Calculated properties

Cu3Ni2Ir in P3m1, trigonal
functional: GGA-PBE
density: 11.23 g/cm³
mean distance to the nearest neighbour: 2.545 Å
lattice constant a: 2.606 Å
lattice constant c: 12.58 Å
mean distance from Ni to its 12 nearest neighbours: 2.577 Å

GaAlIn2Sc2N6 in Pmm2, orthorhombic, m/n superlattice, m = 1, n = 1
functional: GGA-PBE
mean electron effective mass: 0.17 m_e

MoSTe, 2D slab, parallel bilayer, S-on-Mo stacking
functional: DFT-LDA
remark: doubtful
ionization energy: 3.61 eV

VPO3, 2D slab, bilayer, parallel stacking, O above subsurface O
functional: DFT-LDA
remark: doubtful: the run may have ended in a false, metastable or unconverged electronic or spin state
largest spin moment on one atom: 0.000 μB